Computed values

| compound | space group | system | theory | remark | result |
|---|---|---|---|---|---|
| Ag₃Al₅ | P3m1 | Zn-on-Ag substitution (ZnAg) (site 2 of 6), 5.56% Zn doping | r²SCAN+SOC | - | density of states within about 0.4 eV of the Fermi energy 0.335 states/eV per atom |
| Pt4Cu3 | I4/mmm | Ir substituting for Pt (site 1 of 2), 1 in 20 | GGA-PBEsol | - | density of states within about 0.4 eV of the Fermi energy 0.944 states/eV per atom |
| TaNbRu₄Rh₂ | Pmm2 | Au-on-Ru substitution (AuRu) (site 4 of 4), site fraction 1/16 | GGA-PBEsol | - | density of states within about 0.4 eV of the Fermi energy 0.866 states/eV per atom |
| HfFePtAl | F4̄3m | Ga-on-Al substitution (GaAl), site fraction 1/8 | HSE | doubtful: the cell isn't fully relaxed | density of states within about 0.4 eV of the Fermi energy 0.295 states/eV per atom; electron spin polarization in an energy window around E_F 33.25 %; net spin magnetization integrated over the cell 16 μ_B; largest local spin magnetic moment μ_spin 2.766 μ_B |
| YAuSi | P31m | Li substituting for Au, 1 in 9 | HSE03 | - | density of states within about 0.4 eV of the Fermi energy 0.150 states/eV per atom |
| 1T-NbSe2 | P-3m1 | - | GFN1-xTB (tight binding) | - | density of states within about 0.4 eV of the Fermi energy 1.031 states/eV per atom |
| Ca₃Mg₂Al | P2/m | neutral Mg-on-Al antisite defect (MgAl), periodic cell with 48 atoms | HSEsol | - | density of states within about 0.4 eV of the Fermi energy 0.576 states/eV per atom |
| MgHf₂Pd₉ | P4/mmm | neutral Pd vacancy (VPd) (site 3 of 4), periodic cell with 24 atoms | r²SCAN | - | density of states within about 0.4 eV of the Fermi energy 0.427 states/eV per atom |
| Ti2TaAlC2 | P-3m1 | Cd substituting for Al, 12.5% Cd | HSEsol | - | density of states within about 0.4 eV of the Fermi energy 0.269 states/eV per atom |
| Ir2PtNiSi4 | Amm2 | - | GGA-PBEsol | - | density of states within about 0.4 eV of the Fermi energy 0.290 states/eV per atom |
| La₂PtNi₃As₄ | C222 | Ag-on-Ni substitution (AgNi) (5-fold site), site fraction 1/9 | HSE | - | density of states within about 0.4 eV of the Fermi energy 0.309 states/eV per atom |
| Zr₃NbAl₁₂ | P4mm | Ge-on-Al substitution (GeAl) (site 2 of 8), site fraction 1/24 | r²SCAN+D3(BJ)-ATM | - | density of states within about 0.4 eV of the Fermi energy 0.301 states/eV per atom |
| TiMo₃S₅Se₃ | Cm | neutral S-on-Mo antisite defect (SMo) (site 2 of 3), periodic cell with 24 atoms | DFT-LDA | - | density of states within about 0.4 eV of the Fermi energy 0.420 states/eV per atom |
| RhAg8 | I4/mmm | neutral Ag vacancy (next to 10 Ag and 2 Rh), 27-atom cell | r²SCAN | - | density of states within about 0.4 eV of the Fermi energy 0.458 states/eV per atom |
| HfPd₆In | P4/mmm | neutral In vacancy (VIn), periodic cell with 32 atoms | r²SCAN | - | density of states within about 0.4 eV of the Fermi energy 0.607 states/eV per atom |
| TiFe₄Au | F4̄3m | Sc-on-Ti substitution (ScTi), site fraction 1/4 | WC | doubtful | density of states within about 0.4 eV of the Fermi energy 0.968 states/eV per atom; electron spin polarization in an energy window around E_F -35.01 %; net spin magnetization integrated over the cell 31 μ_B; largest local spin magnetic moment μ_spin 2.092 μ_B |
| YNiCuSi₂ | I4̄m2 | neutral Cu self-interstitial (Cuᵢ), periodic cell with 25 atoms | DFT-LDA | - | density of states within about 0.4 eV of the Fermi energy 0.377 states/eV per atom |
| Ce2Fe12P7 | P-6 | As substituting for P (site 1 of 3), 1 in 14 | GGA-PBEsol | - | density of states within about 0.4 eV of the Fermi energy 0.997 states/eV per atom; electron spin polarization in an energy window around E_F 5.92 %; net spin magnetization integrated over the cell 1.377 μ_B; largest local spin magnetic moment μ_spin 0.852 μ_B |
| HfGaS | P4/nmm | neutral Ga-on-S antisite defect (GaS), periodic cell with 24 atoms | r²SCAN | - | density of states within about 0.4 eV of the Fermi energy 0.273 states/eV per atom |
| Pd₂Ag₅ | C2/m | neutral Ag vacancy (VAg) (site 3 of 3), periodic cell with 28 atoms | r²SCAN | - | density of states within about 0.4 eV of the Fermi energy 0.260 states/eV per atom |
| Hf4ZrRh | P4/mmm | Y substituting for Hf (12-fold site), 25% Y | DFT-LDA | - | density of states within about 0.4 eV of the Fermi energy 1.183 states/eV per atom |
| Ti10Al3Sb3 | P-62m | Cd substituting for Sb, 1 in 6 | r²SCAN+SOC | - | density of states within about 0.4 eV of the Fermi energy 0.804 states/eV per atom |
| Sr₃MgAg₈ | Cm | neutral Ag vacancy (VAg) (site 2 of 4), periodic cell with 36 atoms | HSE | - | density of states within about 0.4 eV of the Fermi energy 0.414 states/eV per atom |
| Ir₃Si | I4/mcm | Ge-on-Si substitution (GeSi), 25% Ge doping | r²SCAN+rVV10 | - | density of states within about 0.4 eV of the Fermi energy 0.547 states/eV per atom |
| Ti₃W₃Al₂C₄ | P3m1 | - | r²SCAN+SOC | - | density of states within about 0.4 eV of the Fermi energy 0.446 states/eV per atom |
| Sn₃Ge₇Si₂ | P3m1 | Bi-on-Sn substitution (BiSn) (next to 1 Ge and 3 Sn), site fraction 1/9 | r²SCAN+SOC | - | density of states within about 0.4 eV of the Fermi energy 0.203 states/eV per atom |
| Sc₅AsSe₄ | Immm | - | r²SCAN+SOC | - | density of states within about 0.4 eV of the Fermi energy 0.552 states/eV per atom |
| Ru₃PtNi₃Ge₄ | P3m1 | neutral Ni vacancy (VNi) (site 3 of 3), periodic cell with 33 atoms | GGA-PBEsol | - | density of states within about 0.4 eV of the Fermi energy 0.745 states/eV per atom |
| HfZr3Sb2As2 | P3m1 | neutral Zr vacancy (site 3 of 3), 32-atom cell | rev-vdW-DF2 | - | density of states within about 0.4 eV of the Fermi energy 0.448 states/eV per atom |
| Mg₃Sc₄Al | P4/mmm | neutral Mg vacancy (VMg) (14-fold site), periodic cell with 32 atoms | r²SCAN | - | density of states within about 0.4 eV of the Fermi energy 0.921 states/eV per atom |
| L12 TiPt3 | Pm-3m | - | rev-vdW-DF2 | doubtful: the average over energy may be far from the value at the Fermi level itself, and can even change the other way | density of states within about 0.4 eV of the Fermi energy 0.767 states/eV per atom |
| Ta4Cr3 | Cmmm | - | OFR2 | - | density of states within about 0.4 eV of the Fermi energy 0.839 states/eV per atom |